- rhombohedral SnCdAsSb (space group R3m, no. 160), +4.5% [0001] uniaxial strain: HSE06 density of states within about 0.2 eV of the Fermi level 0.019 states/eV per atom, energy relative to the unstrained cell 11.61 meV/atom, uniaxial stress, positive in tension 2.395 GPa
- tetragonal intermetallic Sc3PdGa2 (space group P4/mmm, no. 123): mBEEF density of states within about 0.2 eV of the Fermi level 0.409 states/eV per atom